Computed values

Q: What does r2SCAN+rVV10 give for AuPH2 [P4222]?
A: The ΔE_f is -0.1 eV/atom.